DFT results

When thermal ALD of RhAl on Al/Rh-terminated RhAl(110) from RhCp(CO)2, then Al(CH3)3 (doses: 10 Pa for 2 s then 100 Pa for 10 s, with 5 s purges) is calculated with a mean-field microkinetic model on rev-vdW-DF2 (worse than guessing on published processes) (remark: this model missed its lab check; the model has no sink for the precursor's carbon, so any that stays limits growth; no growth of RhAl, with solid C favoured; that may be false, as this functional puts deposition too far uphill; not yet steady), the net Al growth per cycle (100 °C) is 0.00 atoms/nm², the net Rh growth per cycle (100 °C) is 0.012 atoms/nm², the net Al growth per cycle (200 °C) is 0.00 atoms/nm² and the net Rh growth per cycle (200 °C) is 0.00 atoms/nm².